{"compound": "ordered K2.5Li0.5Sb", "space_group": "R-3m", "method": "WC", "effective mass of electrons [mₑ]": 0.13}
{"compound": "PtZrSSe3", "space_group": "Cm", "system": "freestanding sheet, 2 monolayers", "method": "r2SCAN+D3(BJ)", "effective mass of electrons [mₑ]": 0.42}
{"compound": "MgBaAsH", "space_group": "P4/nmm", "method": "DFT (PBEsol)", "effective mass of electrons [mₑ]": 0.57}
{"compound": "ScIn2Al2N5", "space_group": "Cm", "method": "DFT (PBEsol)", "effective mass of electrons [mₑ]": 0.26}